InPt4 (100) surface [No. 87], 9.4 Å thick film / hybrid DFT (HSE06) / work function Φ 4.98 eV
FeHf4 (100) surface [No. 87], 11.5 Å thick film / hybrid DFT (HSE06) / work function Φ 3.64 eV
U2N2Te (101) surface [No. 139], 11.0 Å thick film / DFT-PBEsol / work function Φ 2.22 eV
H2V2O5 (100) surface [No. 12], 17.9 Å thick film / DFT (r2SCAN) / work function Φ 5.42 eV
Y2CoAl4Ge2 [I4/mmm], (001) surface, 9.7 Å film / vdW-DF-C09 / work function Φ 2.38 eV
CuNi2Ti (001) surface [No. 59], 13.1 Å thick film / DFT (LDA) / work function Φ 4.45 eV
PdRhLaP2, (100)-cut slab, thickness t ≈ 8 Å (ordered-cell indices) / DFT-PBEsol / work function Φ 4.09 eV
TiHf5N5 (100) surface [No. 12], 4.7 Å thick film / DFT (r2SCAN) / work function Φ 3.34 eV
YRh2Zn2 [P4/mbm], (100) surface, 10.8 Å film / HSE12 / work function Φ 4.33 eV
ZnAgHf (110) surface [No. 107], 10.8 Å thick film / DFT (r2SCAN) / work function Φ 4.12 eV
SnRhSr (100) surface [No. 129], 9.0 Å thick film / DFT (r2SCAN) / work function Φ 3.10 eV
RhCo3 [P4/mmm], (110) surface, 7.2 Å film / DFT (LDA) / work function Φ 4.87 eV